| crystal | symmetry | system | theory | remark | result |
|---|---|---|---|---|---|
| KFeGe3O8 | P-1 | - | r²SCAN+U | - | volume per atom 16.0 Å³ per atom |
| VW2B4 | Immm | - | r2SCAN meta-GGA | - | volumetric mass density 11.79 g/cc; energy relative to the most stable decomposition products 32 meV/atom; crystal binding energy relative to isolated atoms 7.01 eV atom⁻¹; DOS(EF) 0.31 per eV per atom |
| (-2 2 1)-oriented Be8Ge8BiP15 surface | P1 | - | r2SCAN meta-GGA | may be polar | surface formation energy 1.14 J/m² |
| (20-21)-oriented LiSr2AsSe surface | P63/mmc | - | r²SCAN+rVV10 | may be polar | surface formation energy 0.82 J/m² |
| Zr3AlO | Cmcm | - | r2SCAN meta-GGA | - | magnetic moment 0.00 μB per atom |
| MgGeTeO6 | P42nm | - | r²SCAN+rVV10 | - | interband spacing to the next-higher band at the electron band edge 1.67 eV; smallest separation ΔE_min to the next band for near-edge hole states 0.40 eV; effective hole mass mh* along the direction of smallest mass 1.47 m₀; hole effective mass in the heaviest direction 1.93 m₀; abs(Ev↑ − Ev↓) 0.00 eV; VB1–VB2 splitting at the VBM 0.78 eV |
| V12Re3Ru | Pm-3m | - | r2SCAN meta-GGA | - | modulus of elasticity in shear 72 GPa; Young's modulus (Y) 197 GPa |
| K2Hf4Zr2C3O6 | C2/m | - | r2SCAN meta-GGA | - | volume per atom 14.5 Å³ per atom |
| Au2Hf3Zr4N6 | I4mm | - | r2SCAN meta-GGA | the magnetic order is undecided | magnetic moment 0.05 μB per atom |
| Ru3Ga2Sb5 | I-43m | - | r²SCAN+rVV10 | - | bulk modulus B0 137 GPa |
| RhPdIn2 | Fm-3m | - | r²SCAN+rVV10 | - | volumetric mass density 10.90 g/cc; energy relative to the most stable decomposition products 28 meV/atom; crystal binding energy relative to isolated atoms 4.42 eV atom⁻¹; DOS(EF) 0.48 per eV per atom |
| rhombohedral Al4C3 | R-3m | (0001) surface | r2SCAN meta-GGA | - | valence band maximum below the vacuum level 4.13 eV |